Computed values

* hexagonal BN, N–C defect pair (N_B–C_B), at the measured lattice, charge 0, spin 1/2, about C1 symmetry, nucleus: B with 3 N at 1.46 to 1.48 Å, 2.5 Å from the atom with the most spin: r²SCAN on HSE06 geometries quadrupole coupling eQVzz/h of ¹¹B 3.26 MHz, net spin on the atom (in its Voronoi cell) 0.051 electrons